Simulation summary

compound	space group	system	method	remark	result
Ag8MgSr3	#8	neutral Sr interstitial (Sr(i)), supercell of 36 atoms	HSEsol	doubtful: a label or description may not fit the structure that was computed	density of states within about 0.4 eV of the Fermi energy 0.418 states/eV per atom
Al5TaTi4	#10	neutral Ti on the Al site (TiAl) (site 1 of 3), pure-element reservoirs, 30-atom supercell	DFT-r2SCAN	-	formation energy 1.01 eV
Hf2N3Y	#12	substitutional B impurity at the N site (BN) (site 1 of 2), 1-in-15 replacement	DFT-r2SCAN	-	density of states within about 0.4 eV of the Fermi energy 0.213 states/eV per atom
BeZnS2	I-42d	neutral Zn vacancy, 32-atom cell, from the pure elements	DFT (LDA)	doubtful: it includes the strain energy of another functional's geometry	formation energy 4.22 eV
GeNiTa2	#11	-	PET-OMat-S (machine-learned potential)	-	G_Hill 63.56 GPa; VRH Young's modulus 171.3 GPa; Poisson's ratio ν_H in the Hill approximation 0.348; speed of sound (longitudinal, polycrystalline) 4.548 km s⁻¹; speed of sound (shear waves, polycrystal) 2.196 km s⁻¹; elastic-constant Debye temperature T_D 294.5 K
Ca2Ir3V	#194	(10-10) slab, 14.2-Å-thick slab	DFT-r2SCAN	-	density of states within about 0.2 eV of the Fermi energy 0.666 states/eV per atom
ordered Ga0.6Al0.4P0.2Sb0.8	#160	(11-20) slab, 8.5-Å-thick slab	DFT-r2SCAN	-	VBM depth below vacuum 5.05 eV
SbSc5Te4	#87	neutral C interstitial defect (C(i)), pure-element reservoirs, 30-atom supercell	DFT (LDA)	doubtful: it includes the strain energy of another functional's geometry	formation energy 1.78 eV